DFT results

Bi2As2Se4TeS [P2/m]; rev-vdW-DF2; mean separation ⟨d⟩ between tellurium and its 6 closest neighbors: 3.080 Å; mean separation ⟨d⟩ between sulfur and its 6 closest neighbors: 2.961 Å